DFT results

1. orthorhombic francium lithium sulfide (FrLiS) (Cmcm, No. 63): rMS-RPBEl E_form -1.0 eV/atom
2. Nb6TeSe (Pm-3): LDA E_form -0.2 eV/atom
3. tetragonal silver manganese lead telluride (Ag2MnPbTe4) (I-42m, No. 121): HSE06 E_form -0.3 eV/atom
4. cubic MgNbRuIr intermetallic (F-43m, No. 216): r2SCAN E_form -0.6 eV/atom